DFT results

Compound & Case & Method & Remark & log10 of the rate constant (s⁻¹) from the adsorbed state at 150 °C & log10 of the rate constant (s⁻¹) from the adsorbed state at 250 °C & log10 of the rate constant (s⁻¹) from the adsorbed state at 350 °C \\
\hline
CuCl$_2$(001) facet & ligand transfer Cl* + Zn(C2H5)2 → C2H5* + ZnCl(C2H5), which hands C2H5 to a top Cu atom (originally bonded to 4 Cl), surface unit cell of 1.67 nm² & transition-state theory on rev-vdW-DF2//r2SCAN+rVV10 & r2SCAN+rVV10 missed its lab check on barriers; a barrierless path may exist; a higher saddle may lie on the way; a lower magnetic state may exist; a spin crossing wasn't calculated; its electronic state is in doubt; the products lie above the transition state & -0.2 & 2.3 & 3.9 \\